Within r²SCAN, the Mn-Au-Zn compound MnAu8Zn2 [#12] is found to have an EFG Vzz (Mn) of -1.62 ×10²¹ V/m², a (Vxx − Vyy)/Vzz at the Mn site of 0.38, an unsigned quadrupole coupling constant (QCC) of Mn of 12.9 MHz, a frequency of the uppermost Mn NQR line of 3.77 MHz, an EFG Vzz (Zn) of 1.98 ×10²¹ V/m² and a (Vxx − Vyy)/Vzz at the Zn site of 0.65.
Within r2SCAN+rVV10, La4GdSe5 (lanthanum gadolinium selenide) [#166] is found to have an EFG Vzz (Gd) of 1.40 ×10²¹ V/m², a (Vxx − Vyy)/Vzz at the Gd site of 0.40, an unsigned quadrupole coupling constant (QCC) of Gd of 43.0 MHz and a frequency of the uppermost Gd NQR line of 22.1 MHz.
the Sc-In-Sn compound Sc4In3Sn [#25] was studied in r²SCAN, where its average QTAIM charge of Sc equals 1.46 e, its average QTAIM charge of In equals -1.41 e and its average QTAIM charge of Sn equals -1.59 e.
Within HSE06, C3H10Mn2N2Se2 [Cmc21] is found to have a calculated energy band gap of 3.98 eV.
PbZnIn2Br6 (lead zinc indium bromide) [#148] was studied in r2SCAN+rVV10, where its occupied In 5s band centre relative to the VBM equals -2.11 eV, its n(In 5p) per atom summed over filled states equals 0.8, its n(Br 4p) per atom summed over filled states equals 5.5 and its occupied Br 4p band centre relative to the VBM equals -2.20 eV.
the Sc-Mg-Zn-Ga compound Sc2MgZnGa2 [#187] was studied in r²SCAN, where its L* (CIELAB colour) equals 75, its CIE a* equals 2, its CIE 1976 b* coordinate equals 9 and its CIELAB chroma C* equals 9.
GdY15O24 (gadolinium yttrium oxide) [#5] was studied in r²SCAN, where its elastic modulus c46 equals -0.1 GPa.
Cs3NbF7 (cesium niobium fluoride) [#8] was studied in r²SCAN, where its calculated direct gap Eg^dir equals 0.62 eV.
Sr2PdSb [P21/m] was studied in r2SCAN+rVV10, where its shortest Pd–Sb bond length equals 2.78 Å and its shortest Sr–Pd bond length equals 3.20 Å.
BaLaN4 [C2] was studied in r²SCAN, where its wavelength of the reflectance dip equals 430 nm and its reflectance at the dip minimum equals 24 %.
Within r²SCAN, FrCuH4 (francium copper hydride) [#12] is found to have an E_above_hull of 12 meV per atom, a crystallographic density Dx of 4.17 g/cm3 and an energy of formation including the spin-orbit interaction of -0.057 eV/atom.
Within r2SCAN+rVV10, IrVTe4 (iridium vanadium telluride) [#8] is found to have a net magnetization of 0.00 μB/atom.
Within r²SCAN, Y4C2O [#74] is found to have an unscreened free-carrier plasma energy ħω_p of 1.46 eV, a lowest unscreened intraband plasma energy over electric-field directions of 1.34 eV, a ħω of the lowest plasmon of 13.38 eV, a solar absorptivity of the opaque material of 66 %, a visible transmittance T_vis at a film thickness of 10 nm of 51 % and an energy width ΔE of the hyperbolic window of 0.00 eV.
AlCrF6 [Fm-3m] was studied in r2SCAN+U, where its pressure derivative of the band gap equals 25.0 meV/GPa, its calculated volumetric deformation potential of the energy gap equals -3.24 eV, its calculated V(∂Eg^dir/∂V) equals -3.24 eV, its log-log slope of magnetic moment versus volume equals 0.06 and its incompressibility K equals 129 GPa.
Li3Cd2RuO6 (lithium cadmium ruthenium oxide) [#12] was studied in HSE06, where its calculated direct gap Eg^dir equals 2.58 eV.
ordered IrGe0.5Si0.5 [#14] was studied in r²SCAN, where its plasma energy equals 3.83 eV, its root mean square (RMS) electron velocity on the Fermi surface equals 4.63 ×10⁵ m/s, its ρλ equals 16.6 ×10⁻¹⁶ Ω m², its lowest plasma frequency ωp equals 2.58 eV, its max. plasma freq. equals 5.52 eV and its resistivity–mean free path product along the best axis equals 8.95 ×10⁻¹⁶ Ω m².